Simulation summary

With GGA-PBEsol, we obtain for K substituting for Sr in SrSi2 (R-3m) (1 in 8) a density of states within about 0.4 eV of the Fermi energy of 0.218 states/eV per atom. Calculations on a sheet of SnGeBi4Se8 (Cm) (1 layer) with vdW-DF2 (remark: doubtful) yield an electron work function of 6.2 eV. With HSE06, we obtain for a Zn-on-Hg substitution in HgCrF6 (#148) (1 in 4) a theoretical energy separation between the highest filled and lowest empty states of 2.797 eV, a net magnetic moment of the simulation cell (spin only) of 8 μB and a largest local spin magnetic moment μ_spin of 1.939 μB. With PET-OMat-S+D3(BJ) (machine-learned potential), we obtain for the (11-20) face of ordered AlP0.4Sb0.6 (#160) (8.3 Å film) an E_surf of 0.7 J/m2. Calculations on the neutral Ag vacancy in Sr3Ag2 (#148) (30-atom cell, Ag-rich) with r²SCAN+SOC (remark: doubtful: it includes the strain energy of another functional's geometry) yield a ΔEf of 0.8 eV. Calculations on FeCu2Al4 (#139) with GGA-PBEsol yield a bulk modulus B0 of 130 GPa. Calculations on CaIn2Bi2 (#194) with r²SCAN yield a formation energy of -0.4 eV atom⁻¹. Calculations on Cu3GeO4 (#31) with HSE06 (remark: doubtful: it includes the strain energy of another functional's geometry) yield a formation energy of -0.9 eV atom⁻¹. Calculations on KRbNaIrBr6 (#8) with r²SCANh yield a theoretical electronic band gap of 2.9 eV. Calculations on CaIn2Te3S (C2) with PET-MAD-S 1.6+D3(BJ) (machine-learned potential) yield an average volume per atom of 31 A^3/atom. With r²SCAN+SOC, we obtain for neutral antisite In on the Pt sublattice (8-fold site) in BaPt4In6 (#187) (33-atom cell) a density of states within about 0.4 eV of the Fermi energy of 0.345 states/eV per atom. Calculations on a C-on-N substitution (site 1 of 2) in Zr2Ti3RuN6 (#12) (16.7% C) with r²SCAN yield a density of states within about 0.4 eV of the Fermi energy of 0.525 states/eV per atom.